Computed values

Y3TiO (space group Pm-3m) by PBEsol+DMFT → maximum PM-phase persistent d-shell moment 1.001 μ_B, largest equal-time local magnetic moment of any d shell 1.879 μ_B, QP mass enhancement 1.483
Fe2 In1 Ti1 (space group P4/mmm, no. 123) by PBEsol+DMFT → maximum PM-phase persistent d-shell moment 0.662 μ_B, largest equal-time local magnetic moment of any d shell 1.838 μ_B, QP mass enhancement 1.942
Ga2 Mg1 Pt4 Ti1 (space group Amm2, no. 38) by PBEsol+DMFT → maximum PM-phase persistent d-shell moment 0.235 μ_B, largest equal-time local magnetic moment of any d shell 1.574 μ_B, QP mass enhancement 1.132
V4CdO10 (space group Amm2), +1.5% uniaxial strain along [001], other dimensions held by PBEsol+DMFT → maximum PM-phase persistent d-shell moment 1.022 μ_B, largest equal-time local magnetic moment of any d shell 1.624 μ_B
B1 Fe6 Si2 (space group P-62m, no. 189), +3% biaxial strain in the (0001) plane, other dimensions held by PBEsol+DMFT → maximum PM-phase persistent d-shell moment 1.665 μ_B, largest equal-time local magnetic moment of any d shell 2.225 μ_B, QP mass enhancement 3.895
Cr2 Fe1 O8 Sr1 (space group P-3m1, no. 164), +1% uniaxial strain along [11-20] by PBEsol+DMFT → maximum PM-phase persistent d-shell moment 4.577 μ_B, largest equal-time local magnetic moment of any d shell 4.625 μ_B
Co3 Ni1 Pt2 (space group P3m1, no. 156), on the lattice of Ru3Pt2Ni by PBEsol+DMFT → maximum PM-phase persistent d-shell moment 1.730 μ_B, largest equal-time local magnetic moment of any d shell 1.949 μ_B, QP mass enhancement 3.715
RuPtPdCu (space group F-43m) by PBEsol+DMFT → maximum PM-phase persistent d-shell moment 1.321 μ_B, largest equal-time local magnetic moment of any d shell 1.951 μ_B, QP mass enhancement 2.389
TiMoCo3Pt3 (space group P-4m2) by PBEsol+DMFT → maximum PM-phase persistent d-shell moment 0.978 μ_B, largest equal-time local magnetic moment of any d shell 1.789 μ_B, QP mass enhancement 1.927
Fe1 Ni4 Pt4 (space group I4/mmm, no. 139), -2.4% uniaxial strain along [100], other dimensions held by PBEsol+DMFT → maximum PM-phase persistent d-shell moment 2.684 μ_B, largest equal-time local magnetic moment of any d shell 2.882 μ_B
CoC6N6H3 (space group P-31m, no. 162) by PBEsol+DMFT → maximum PM-phase persistent d-shell moment 0.032 μ_B, largest equal-time local magnetic moment of any d shell 1.260 μ_B
NiWO4 (space group P2/c), +4.5% uniaxial strain along [010], other dimensions held by PBEsol+DMFT → maximum PM-phase persistent d-shell moment 1.873 μ_B, largest equal-time local magnetic moment of any d shell 1.911 μ_B
Al4 Co1 Ni2 (space group P4/mmm, no. 123) by PBEsol+DMFT → maximum PM-phase persistent d-shell moment 0.377 μ_B, largest equal-time local magnetic moment of any d shell 1.357 μ_B, QP mass enhancement 1.396
ordered Sr0.5Ca0.5Ni4Sn2 (space group I422, no. 97) by PBEsol+DMFT → maximum PM-phase persistent d-shell moment 0.074 μ_B, largest equal-time local magnetic moment of any d shell 0.956 μ_B, QP mass enhancement 1.355
Cu1 Ir3 Ni3 (space group Cm, no. 8) by PBEsol+DMFT → maximum PM-phase persistent d-shell moment 0.176 μ_B, largest equal-time local magnetic moment of any d shell 1.052 μ_B, QP mass enhancement 1.339
Cr1 N5 W3 Zr1 (space group R3m, no. 160), on the lattice of ZrNb3CrN5 by PBEsol+DMFT → maximum PM-phase persistent d-shell moment 0.080 μ_B, largest equal-time local magnetic moment of any d shell 1.820 μ_B, QP mass enhancement 1.036